First-principles data

Formula & Symmetry & System & Method & Remark & Minimum principal component of the elastic dipole tensor for q = 0 (positive = expansive) [eV] & Intermediate principal elastic dipole component, charge 0 (sign convention: positive = expansive) [eV] & Elastic dipole tensor, max. principal value (q = 0, > 0 for expansion) [eV] \\
\hline
zinc-blende GaP & F-43m & O on P's site next to a vacancy of Ga, in its lowest form at each charge & HSE06 & not checked against measurements & -16.6 & -16.6 & -0.7 \\